Calculated properties

crystal  space group  case  functional  result  lab value
Cs4 Cu3 F12 Mn1  Im-3m  -  PBE+U  largest single-site spin moment (m_max) 4.510 μB  -
ScN (scandium(III) nitride)  P63mc  lattice parameters set to InN values  DFT (PBE)  calculated energy band gap 2.8 eV  unstrained ScN (Fm-3m): band gap 0.9 eV